First-principles data

We ran r²SCAN on the (100) surface plane of monoclinic GeN2OSi (#4) (14.3 Å thick) and found that its surface energy is 1.83 J/m^2.

We ran PBE on the (0001) surface plane of alpha-O3Ti2 (6.9 Å thick) (remark: doubtful: it includes the strain energy of another functional's geometry) and found that its surface energy is 1.59 J/m^2.

We ran PW91 on the (001) surface of GeSiO4 (P-421m) (11.1 Å film) (remark: doubtful: it includes the strain energy of another functional's geometry) and found that its surface energy is 2.26 J/m^2.

We ran LDA on the (010) surface plane of orthorhombic ordered Hf0.5Ti0.5Ge (#38) (5.7 Å thick) (remark: doubtful: it includes the strain energy of another functional's geometry) and found that its surface energy is 1.98 J/m^2.

We ran PBEsol on the (010) surface plane of orthorhombic Si4TiW (#38) (10.0 Å thick) and found that its surface energy is 1.99 J/m^2.

When the (110) surface plane of cubic BeFeNiSi (#216) (5.7 Å thick) is calculated with PBE (remark: doubtful: it includes the strain energy of another functional's geometry), the surface energy is 2.39 J/m^2.

When the (010) surface plane of monoclinic AsIn6P3Sb2 (#8) (19.5 Å thick) is calculated with SevenNet-0 (machine-learned potential), the surface energy is 0.31 J/m^2.

We ran PBE+D3 on the (11-20) surface plane of trigonal CGeSiSn (#156) (3.7 Å thick) (remark: doubtful: it includes the strain energy of another functional's geometry) and found that its surface energy is 0.94 J/m^2.

We ran MEAM (force field) on the (11-20) surface of CoAl2 (P-3m1) (4.1 Å film) and found that its surface energy is 1.47 J/m^2.

We ran r²SCAN on the (110) surface plane of tetragonal Fe2NiRu (#123) (6.3 Å thick) (remark: doubtful: it includes the strain energy of another functional's geometry) and found that its surface energy is 2.22 J/m^2.

We ran PBE+D3(BJ) on the (100) surface plane of orthorhombic AlAsGa4P4 (#44) (3.9 Å thick) (remark: doubtful: it includes the strain energy of another functional's geometry) and found that its surface energy is 0.83 J/m^2.

When the (010) surface plane of orthorhombic C5HfTa2V2 (#44) (6.6 Å thick) is calculated with PBE, the surface energy is 1.37 J/m^2.

We ran rSCAN on the (010) surface plane of orthorhombic ordered Hf0.5Ti0.5S2 (#65) (4.2 Å thick) (remark: doubtful: it includes the strain energy of another functional's geometry) and found that its surface energy is 0.76 J/m^2.

When the (100) surface plane of monoclinic ordered W0.4Mo0.6 (#12) (19.2 Å thick) is calculated with EAM (force field), the surface energy is 2.54 J/m^2.

When the (111) surface plane of cubic Co (#225) (16.0 Å thick) is calculated with PW91 (remark: doubtful: it includes the strain energy of another functional's geometry), the surface energy is 2.05 J/m^2. Experimentally, Co (Fm-3m) has a mean surface energy of 2.282 J/m² (high temperature, near melting point).

When the (100) surface plane of tetragonal AgAs2BaRh (#119) (8.9 Å thick) is calculated with PET-MAD-S 1.6 (machine-learned potential), the surface energy is 0.59 J/m^2.

We ran PBEsol on the (10-10) surface of NiZnSn2 (P-3m1) (3.6 Å film) and found that its surface energy is 0.89 J/m^2.

When the (110) surface of LaSO (Cmce) (13.4 Å film) is calculated with rSCAN (remark: doubtful: it includes the strain energy of another functional's geometry), the surface energy is 0.97 J/m^2.

When the (0001) surface plane of trigonal Al2Cu (#164) (6.2 Å thick) is calculated with PBEsol (remark: doubtful: it includes the strain energy of another functional's geometry), the surface energy is 1.33 J/m^2.

When the (100) surface of Zr2PbSi (Pmn21) (8.0 Å film) is calculated with PBE, the surface energy is 1.29 J/m^2.

When the (11-20) surface plane of rhombohedral Li2NbO6Sb (#148) (7.8 Å thick) is calculated with PBE, the surface energy is 1.16 J/m^2.

We ran PET-OMat-S (machine-learned potential) on the (110) surface plane of β-Li3Sb (18.5 Å thick) and found that its surface energy is 0.54 J/m^2.

We ran PBE on the (11-20) surface plane of hexagonal ordered Hf0.25Zr0.75 (#187) (6.4 Å thick) (remark: doubtful: it includes the strain energy of another functional's geometry) and found that its surface energy is 1.71 J/m^2.

We ran PBE on the (100) surface of WCrSi4 (Cmmm) (9.0 Å film) (remark: doubtful) and found that its surface energy is 2.09 J/m^2.

When the (100) surface plane of orthorhombic AgInS2 (10.5 Å thick) is calculated with PBEsol, the surface energy is 0.40 J/m^2.

When the (101) surface plane of tetragonal CoPtSi4 (#123) (9.6 Å thick) is calculated with PBEsol, the surface energy is 1.22 J/m^2.

When the (0001) surface of GaInO3 (R-3) (9.4 Å film) is calculated with PBEsol, the surface energy is 1.16 J/m^2.

We ran LDA (VWN) on the (100) surface plane of tetragonal Hg2In (#139) (3.7 Å thick) (remark: doubtful: it includes the strain energy of another functional's geometry) and found that its surface energy is 0.61 J/m^2.

We ran LDA on the (11-20) surface plane of trigonal AlGaNP (#156) (3.5 Å thick) (remark: doubtful: it includes the strain energy of another functional's geometry) and found that its surface energy is 0.48 J/m^2.

We ran PET-MAD-S 1.6+D3(BJ) (machine-learned potential) on the (11-20) surface of YAlN2 (P3m1) (8.6 Å film) and found that its surface energy is 1.10 J/m^2.

When the (001) surface plane of monoclinic CLi2O3 (5.8 Å thick) is calculated with PBE, the surface energy is 0.17 J/m^2.

We ran PET-MAD-S 1.6 (machine-learned potential) on the (100) surface of TaRuN (P4/nmm) (4.5 Å film) and found that its surface energy is 3.10 J/m^2.